First-principles data

crystal, method, remark, Allen-Feldman thermal conductivity at 300 K [W/(m K)], thermal diffusivity at 300 K [mm²/s]
SnGeTe glass (atomic ratio Sn:Ge:Te = 12:22:66), r²SCAN+rVV10, a learned potential made the glass; this method failed its lab check; its conductivities tend to be low, 0.149, 0.124
GeAsTeS glass (atomic ratio Ge:As:Te:S = 21:49:20:10), r²SCAN+rVV10, a learned potential made the glass; this method failed its lab check; its conductivities tend to be low, 0.159, 0.112
SbTeSe glass (atomic ratio Sb:Te:Se = 20:66:14), r²SCAN+rVV10, a learned potential made the glass; this method failed its lab check; its conductivities tend to be low, 0.152, 0.131
Ta22.5Al5.7Ba3.5O68.3 glass, r²SCAN+rVV10, a learned potential made the glass; this method failed its lab check; its conductivities tend to be low, 0.616, 0.288
Hf19.4Y11.8Ta3.5O65.3 glass, r²SCAN+rVV10, a learned potential made the glass; this method failed its lab check; its conductivities tend to be low, 0.839, 0.338
Nb13La12.3Ti8O66.8 glass, r²SCAN+rVV10, a learned potential made the glass; this method failed its lab check; its conductivities tend to be low, 0.765, 0.337
amorphous Ge49In19Te32, r²SCAN+rVV10, a learned potential made the glass; this method failed its lab check; its conductivities tend to be low, 0.195, 0.139
non-crystalline In0.56Zn0.2Mg0.19Ga0.05O1.31, r²SCAN+rVV10, a learned potential made the glass; this method failed its lab check; its conductivities tend to be low, 0.787, 0.305
Si32.6Mg3.6O53.6N10.2 glass, r²SCAN+rVV10, a learned potential made the glass; this method failed its lab check; its conductivities tend to be low, 1.05, 0.558
Si25.6Ba12.1Mg5.6O32.3N24.4 glass, r²SCAN+rVV10, a learned potential made the glass; this method failed its lab check; its conductivities tend to be low, 0.658, 0.353
amorphous Ge44As6Te50, r²SCAN+rVV10, a learned potential made the glass; this method failed its lab check; its conductivities tend to be low, 0.166, 0.126
GeTe glass (atomic ratio Ge:Te = 26:74), r²SCAN+rVV10, a learned potential made the glass; this method failed its lab check; its conductivities tend to be low, 0.128, 0.111
amorphous Sb24As18Se58, r²SCAN+rVV10, a learned potential made the glass; this method failed its lab check; its conductivities tend to be low, 0.157, 0.119
Ge20Nb9.2Ti2.5O68.2 glass, r²SCAN+rVV10, a learned potential made the glass; the cells have voids; this method failed its lab check; its conductivities tend to be low, 0.625, 0.326
amorphous Ta58Ga42 oxide, r²SCAN+rVV10, a learned potential made the glass; this method failed its lab check; its conductivities tend to be low, 0.672, 0.296
Ti19.3Hf12.3Ge1.7O66.7 glass, r²SCAN+rVV10, a learned potential made the glass; this method failed its lab check; its conductivities tend to be low, 0.944, 0.369